Computed values

* amorphous In-Ga-O with In:Ga = 3:1, O atom (neighbours Ga at 1.87 Å (which has 4 O), Ga at 1.92 Å (4 O), In at 2.33 Å (6 O), In at 2.34 Å (5 O); 2.58 Å from the defect) at an O vacancy (charge +2; the missing O was bonded to 2 In and 2 Ga; nearest metals Ga at 2.2 Å, Ga at 2.3 Å, In at 2.3 Å, In at 2.4 Å and Ga at 3.6 Å), broadening of 1 eV, energy axis shifted so the ZnO peak matches experiment: r2SCAN with a full core hole (remark: not checked against measurements; a learned potential made the glass) O K-edge XANES peak height (absolute cross section, peak 1 of 3) 1.30 Mb, oxygen K-edge photoabsorption cross section at peak 2 of 3 0.67 Mb, σ_abs at the 3rd of 3 O K-edge peaks 0.40 Mb
* amorphous Ga-Zn-O with Ga:Zn = 1:2, O atom (neighbours Ga at 1.84 Å (which has 4 O), Ga at 1.84 Å (4 O), Ga at 1.96 Å (5 O)), defect-free quenched configuration #4, spectral broadening 1 eV, measured ZnO peak used as the energy calibration standard: LAK with a full core hole on r2SCAN geometries (remark: not checked against measurements; a learned potential made the glass) O K-edge XANES peak height (absolute cross section, peak 1 of 4) 1.18 Mb, oxygen K-edge photoabsorption cross section at peak 2 of 4 0.69 Mb, σ_abs at the 3rd of 4 O K-edge peaks 0.61 Mb, cross section at the 4th of 4 maxima in the O K-edge XANES 0.60 Mb